Simulation summary

Task: estimate the LAK on r2SCAN geometries result for an O atom (bonded to 3 In and 1 Ga; 3.96 Å from the defect) at interstitial H (charge -1; as H on metal; nearest metals Zn at 1.6 Å, Zn at 1.9 Å, In at 2.5 Å, Zn at 2.7 Å and In at 2.8 Å) in melt-quenched amorphous InGaZnO₄ (quench rate 3 K/ps) (remark: such values missed their lab check; a learned potential made the glass; usually not the lowest form at this charge; includes a lasting rearrangement of the glass).
Answer: ¹⁷O C_Q 2.21 MHz